HfF4(100), ligand transfer F* + HI → I* + HF, which hands I to a top Hf atom (originally bonded to 6 F), 1.52 nm² cell | r2SCAN+rVV10 (remark: not checked against measurements) | adsorption energy before reaction (negative if bound) -0.67 eV | overall reaction energy, separated reactants to separated products 0.39 eV | E(adsorbed products) − E(separated reactants) -0.17 eV | E_des of the gaseous product 0.56 eV
thermal ALD of Ni2Al3 on Al-terminated Ni2Al3(10-11) from Ni(dmap)2, then AlH(CH3)2, doses: 10 Pa for 2 s then 100 Pa for 10 s, with 5 s purges, dmap: 1-dimethylamino-2-propoxide | a mean-field microkinetic model on rev-vdW-DF2 (worse than guessing on published processes) (remark: this model missed its lab check; growth from the precursor alone may be false; the precursor already loosens a ligand as it lands; the model has no sink for the precursor's carbon, so any that stays limits growth; saturation is unsure, as dense layers rebuild the surface; by-products leave only because the model's crowding weakens their binding; the cycles deposit an excess of the co-reactant's metal, off the film's composition, with solid Al4C3 favoured; the amount may depend on the film's assumed reach; the co-reactant alone keeps depositing its own metal) | net GPC (Al, 100 °C) 820 atoms/nm² | net GPC (Ni, 100 °C) 6.3 atoms/nm²